First-principles data

| Crystal | Symmetry | System | Functional | Third-order force as a percentage of the second-order force for classical thermal displacements | Γ_4ph as a percentage of Γ_total for heat-carrying phonons | Wave-like tunneling share of κ_L in percent |
|---|---|---|---|---|---|---|
| CaMn2O4 | Pbcm | at a temperature of 300 K | r²SCAN+U | 15 | 11 | 9 |
| YAu2(SO4)4 | C2/m | at 300 K | r²SCAN | 13 | 16 | 15 |
| InAlCr2O6 | R3 | at 300 K | r²SCAN+U | 13 | 2 | 1 |
| Ag2ZrTeO6 | R-3 | at a temperature of 600 K | r²SCAN | 21 | 26 | 27 |
| PbSb2O6 | P-31m | at 600 K | r²SCAN | 18 | 19 | 12 |
| BeAl2SiN4 | I-42m | at 600 K | r²SCAN | 16 | 6 | 1 |
| Ca2CoF6 | P2_1/c | at a temperature of 300 K | r²SCAN+U | 24 | 9 | 23 |
| SrMoN3 | P1 | at a temperature of 600 K | r²SCAN | 21 | 14 | 12 |
| SnP2N4 | Cmm2 | at 600 K | r²SCAN | 16 | 6 | 10 |
| high-pressure UO3 | - | at a temperature of 600 K | r²SCAN | 22 | 10 | 25 |
| K2HgSnSe4 | I-42m | at 300 K | r²SCAN+rVV10 | 23 | 15 | 14 |
| BaSm2PdO5 | P4/mbm | at 300 K | r²SCAN | 15 | 10 | 13 |
| MnO(OH) | Pnma | at a temperature of 600 K | r²SCAN+U | 24 | 17 | 5 |
| Ni5O8 | R-3m | at a temperature of 300 K | r²SCAN+U | 13 | 3 | 1 |
| AgCrSnSe2S2 | Imm2 | at a temperature of 600 K | r²SCAN | 26 | 19 | 15 |
| cristobalite-type BAsO4 | - | at a temperature of 300 K | r²SCAN | 13 | 13 | 0.00 |
| CuHg2GaS4 | I-4 | at a temperature of 300 K | r²SCAN | 24 | 33 | 11 |
| CoGe(BO3)2 | R-3 | at a temperature of 600 K | r²SCAN+U | 17 | 8 | 5 |
| V3O2F5 | Immm | at a temperature of 600 K | r²SCAN+U | 24 | 20 | 11 |
| NiGaO3 | P-1 | at a temperature of 600 K | r²SCAN+U | 20 | 8 | 9 |
| NaGaGe2O6 | C2/c | at a temperature of 600 K | r²SCAN | 21 | 24 | 36 |
| MgAl2Te3Se | P1 | at 600 K | r²SCAN+rVV10 | 26 | 15 | 3 |
| BaLa2CoS5 | I4/mcm | at 600 K | r²SCAN | 26 | 14 | 31 |
| AgMgCr4Se8 | F-43m | at a temperature of 300 K | r²SCAN | 19 | 8 | 3 |
| NiInGaF6 | P312 | at a temperature of 300 K | r²SCAN+U | 20 | 29 | 22 |
| Ca2HfO4 | Pbam | at a temperature of 300 K | r²SCAN | 16 | 6 | 4 |
| MgTiSiO5 | Cc | at a temperature of 300 K | r²SCAN | 14 | 9 | 21 |
| La2B4O9 | P-1 | at a temperature of 300 K | r²SCAN | 12 | 3 | 6 |
| La3ScO6 | R-3 | at a temperature of 300 K | r²SCAN | 14 | 3 | 8 |
| Mg2InMoO6 | P1 | at a temperature of 600 K | r²SCAN+U | 23 | 8 | 19 |
| Ba2HBr2F | P-4m2 | at a temperature of 300 K | r²SCAN+rVV10 | 20 | 18 | 3 |
| CrO(SeO4) | P-1 | at a temperature of 600 K | r²SCAN | 23 | 35 | 27 |